layer of O adatoms on Sc-terminated ScSi(010), axes c < a < b, 10.3 O atoms/nm² by BEEF-vdW on rescaled rev-vdW-DF2 geometries (remark: the same calculation in rev-vdW-DF2 missed its lab check on pure metals; metastable, as a structure with a displaced host atom lies lower) -> mean adsorption energy per O atom, O taken from gaseous H2O minus H2, negative if exothermic -1.64 eV
silanol-terminated SiO2 (α-cristobalite, (101) face) with 4.9 single ≡Si–OH sites per nm², C atom (in C10H25HfN2O; bonded to 3 H and C; one of 5 alike) of the adsorbed product of the step O-Hf(NEtMe)3* + tBuOH → O-Hf(NEtMe)2(OtBu)* + HNEtMe (earlier: Hf(NEtMe)4 binds at O-H and loses NEtMe as HNEtMe), coverage 0.61 per nm² by HSE06 ΔSCF on r²SCAN+rVV10 geometries (remark: not checked against measurements; the product may have lower forms) -> core-level C 1s binding-energy shift (relative to C bonded to 3 H and C in gaseous tBuOH) -0.55 eV
GaP (F-43m) at 6.25% Ge occupancy of the Ga site (1.5×10²¹ Ge atoms per cm³), periodic array of neutral dopants, at the undoped r2SCAN lattice, no spin-orbit coupling by r2SCAN (remark: the same calculation in HSE06 missed its lab check; the sampled k-points may miss some valleys) -> Fermi energy EF above the valence-band maximum (VBM) 1.927 eV
gaseous CrO(OiPr)2, name: diisopropoxooxochromium by ωB97M-V//ωB97X-D3(BJ) (remark: not checked against measurements) -> adiabatic ionisation energy 8.21 eV
hexagonal VN in P-6m2, vacancy-mediated Pd diffusion, on V's site, paired with a vacancy of V by r2SCAN (remark: not checked against measurements; a structure wasn't relaxed in its final electronic state; activation energies built on it missed their lab check) -> Em in the (001) plane 3.09 eV, upper bound on the 3D migration barrier 3.14 eV
Zn_i at the a-SiO2/a-InGaZnO4 interface (model no. 2), 0.7 Å into the amorphous SiO2 from interface 1, bonded to 4 O at charge +2, bonded to 4 O at charge 0 by HISS (remark: one site in one model; one charge is only metastable; includes a wider rearrangement of the stack; the same calculation in HSE06 missed its lab check) -> Fermi level above the amorphous InGaZnO4 VBM at which charge states +2 and +1 have equal formation energy 4.05 eV
monoclinic HfO2 (-111) surface after fluorination (18.3 × 10¹⁴ F atoms/cm²), surface Hf atom (bonded to 4 F and 4 O; 2.2 Å below the adsorbate-free surface's top heavy atom; one of 2 alike) beside intact adsorbed benzotriazole, coverage 0.76 per nm² by PBEsol ΔSCF on r²SCAN+rVV10 geometries (remark: its lab check passed, but had no case like this; the surface is metastable, as it has a lower form; a bond of the surface opens; less sure for a transition metal in a compound) -> Hf 4f7/2 chemical shift referenced to the substrate's own Hf 4f7/2 line 0.84 eV
polar orthorhombic (Pca21) ZrO2 with Mg on 6.25% of the cation sites and W on 6.25% of the cation sites, stress-free, one quasi-random Zr28Mg2W2O64 cell by r²SCAN+rVV10 -> ⟨Z*⟩ of Mg 2.38 e, ⟨Z*⟩ of Zr 5.38 e, ⟨Z*⟩ of W 6.69 e, ⟨Z*⟩ of O -2.64 e
amorphous Ga-Zn oxide (Ga:Zn = 5:1), 102 O atoms, defect-free, quenched sample 3 by r2SCAN (remark: such values missed their lab check; a learned potential made the glass) -> average magnitude of the ¹⁷O quadrupole coupling constant C_Q over all O atoms 4.89 MHz, mean abs(C_Q) of ¹⁷O (3 sites, O–metal CN = 2) 5.09 MHz, mean abs(C_Q) of ¹⁷O (84 sites, O–metal CN = 3) 5.20 MHz, mean abs(C_Q) of ¹⁷O (15 sites, O–metal CN = 4) 3.10 MHz
cubic La2O3 in Ia-3, interstitial Cl by r2SCAN (remark: this charge state isn't settled) -> r_min(Cl–O), charge state q = +2 1.74 Å
Al7BN8 in Cm, Fe on B's site, an ordered alloy by r2SCAN (remark: this charge state isn't settled) -> net atomic charge of Fe from Bader analysis, defect charge state -2 0.72 e
2H-MoS2 (P63/mmc) with Zr on 2% of the Mo sites (3.7×10²⁰ cm⁻³), bulk layered crystal, periodic array of neutral dopants, at the undoped r2SCAN+rVV10 lattice, no spin-orbit coupling by LAK on r²SCAN+rVV10 geometries (remark: not checked against measurements; its carriers just fill a band of the ordered array, and might be free in a random alloy) -> doping-induced valence band edge shift (aligned at the host cores) 0.089 eV, retained spectral weight at the valence band maximum (VBM) 86 %, Zr-projected weight of the valence-band edge 2.6 %, change in CBM energy due to doping, with the host atom cores as reference 0.023 eV, remaining spectral weight at the bottom of the conduction band 97 %, zirconium character of the conduction band edge 0.1 %
gaseous GeCl3(OPh), name: trichloro(phenoxy)germane by binary-encounter-Bethe (BEB) theory on G0W0 levels//ωB97X-D3(BJ) (remark: this method missed its lab check) -> peak total electron-impact ionisation cross-section 27.7 Å²
amorphous In-Zn-O with In:Zn = 2:1, H atom (neighbours In at 1.82 Å (which has 4 O), In at 1.89 Å (3 O); nearest O at 2.65 and 2.82 Å) at an O vacancy holding two H (charge 0; as two H on metals; the missing O was bonded to 4 In; nearest metals In at 1.7 Å, In at 2.4 Å, In at 2.4 Å, In at 2.8 Å and Zn at 3.7 Å) by HSE06 on r²SCAN geometries (remark: such values missed their lab check, which had only other elements; a learned potential made the glass; includes a lasting rearrangement of the glass) -> C_Q (e²qQ/h) of ²H 0.061 MHz, asymmetry parameter η of the electric field gradient tensor 0.30
orthorhombic TiSi2 in Cmcm, I trapped at a vacancy of Si, the lowest of the inequivalent Si sites, I next to 4 Ti and 8 Si, including the vacancy's formation, I taken from HI with release of H2, removed Si referred to the pure element by r2SCAN (remark: not checked against measurements) -> dissolution energy neglecting zero-point vibrations 4.31 eV, ZPE-corrected solution energy 4.33 eV
a free-standing (001) film of 4 cation layers cut from polar orthorhombic (Pca21) Hf0.5Zr0.5O2, polar axis c, Hf and Zr in alternate planes, with 2 H2O taken up on each face per 26 Å² cell by r²SCAN+rVV10 (remark: not checked against measurements; includes the effect of the field from its faces' net charge; it may have no barrier to the lower form; only metastable) -> surface excess stress per side of the slab, parallel to the 5.04 Å cell axis (negative if compressive) -2.53 N/m, half the slab's total excess 2D stress perpendicular to the 5.04 Å lattice vector (tensile positive) -2.25 N/m, per-face excess shear stress magnitude along the 5.04 Å cell vector 0.04 N/m
Aurivillius-phase SrBi2Ta2O9 in Cmc2_1, Ta-site Fe by r²SCAN with HSE06 band edges (remark: a charge may not be stable; such peaks were too low in GaN; this method missed its lab check on levels) -> Eem (radiative e⁻ capture, initial charge -1) 0.81 eV
amorphous In-Ga-Zn oxide (In:Ga:Zn = 3:1:1), In atom (bonded to 5 O; 2.83 Å from the defect) at interstitial H (charge +1; as a hydroxyl; nearest metals In at 2.6 Å, In at 2.6 Å, In at 2.6 Å, Ga at 2.7 Å and In at 2.8 Å) by HSE06 on r²SCAN geometries (remark: such values missed their lab check, which had only other elements; a learned potential made the glass; includes a lasting rearrangement of the glass) -> ¹¹⁵In nuclear quadrupole coupling constant (C_Q) -267 MHz
amorphous 2:3:1 indium-gallium-zinc oxide, O atom (bonded to 2 In, 1 Ga and 1 Zn; to 2 In and 2 Ga without the defect; 1.54 Å from the defect) at an O vacancy (charge +2; the missing O was bonded to 2 In and 2 Zn; nearest metals In at 1.8 Å, Zn at 2.0 Å, Zn at 2.3 Å, In at 3.0 Å and Ga at 3.3 Å) by r2SCAN (remark: not checked against measurements; a learned potential made the glass; without the cell's charged background, about 0.2 eV higher per unit of positive charge; with the core hole its sign may differ) -> O 1s BE shift (initial state only) vs. mean O BE of the defect-free film 0.12 eV, initial-state ΔBE(O 1s) vs. the same atom without the defect 0.16 eV
Ga2O3 (amorphous), O atom (bonded to 4 Ga; 3.79 Å from the defect) at interstitial H (charge -1; as H on metal; nearest metals Ga at 1.7 Å, Ga at 1.9 Å, Ga at 2.8 Å, Ga at 3.2 Å and Ga at 3.3 Å) by r2SCAN (remark: such values missed their lab check; a learned potential made the glass; usually not the lowest form at this charge) -> nuclear quadrupole coupling constant C_Q of ¹⁷O -2.25 MHz, asymmetry parameter η of the electric field gradient tensor 0.78
hexagonal V2AlC in P6_3/mmc, vanadium-site Hf by RPBE on r²SCAN geometries (remark: not checked against measurements) -> Hf impurity formation energy, referenced to bulk Hf and bulk V 0.35 eV
hafnon (HfSiO4), complex formed by Hf-site Y and Si-site B, charge -1, spin 1/2, about Cs symmetry, nucleus: Hf with 8 O at 2.06 to 2.45 Å, 2.2 Å from the atom with the most spin by PBEsol on HSE06 geometries (remark: the isotropic part lacks core polarization) -> ¹⁷⁷Hf isotropic hyperfine parameter a_iso -21.6 MHz, axial part (A∥ − A_iso)/2 of the ¹⁷⁷Hf hyperfine tensor 3.09 MHz
decomposition of SiH3Cl* to SiH2Cl* + H* over silicon-terminated Mo3Si(110) with preadsorbed bromine (7.4 atoms/nm²), 1.35 nm² cell by optB88-vdW//rev-vdW-DF2 (remark: the same calculation in rev-vdW-DF2 missed its lab check on clean surfaces' barriers; the layer rearranges into a higher form than its reference, and a lower one may exist; it binds differently on the clean surface) -> change in transition-state energy from the clean surface, with both energies relative to the gas 1.99 eV
4H-SiC, Si-site Pd, 4H polytype, charge 0, spin 1, on the hexagonal site of Si, about Cs symmetry by DD-PBE0 on HSE06 geometries (remark: the ground state is unsure) -> total net spin on carbon atoms 1.18 electrons, total net spin on palladium atoms 0.58 electrons, total net spin on silicon atoms 0.23 electrons